[PET-OMat-S (machine-learned potential)] tetragonal Hf₂MnIn (P4/mmm): VRH shear modulus G = 38.89 GPa, Young's modulus E in the Hill approximation = 104.3 GPa, elastic tensor component C11 = 215.4 GPa, elastic tensor component C12 = 51.99 GPa, elastic tensor component C13 = 94.64 GPa, elastic tensor component C33 = 110.5 GPa
[HSE] monoclinic InGaAl₂B₂As₆ (Pm): cell volume per atom = 20.3 Å3/atom
[r2SCAN+SOC] Pd (Fm-3m), Li substituting for Pd, 1 in 27 (remark: doubtful: it includes the strain energy of another functional's geometry): substitutional energy = -1.14 eV
[HSE] Cs2MoOF5 (I4mm), (100) surface, 9.7 Å film: largest atomic spin magnetic moment = 0.533 μ_B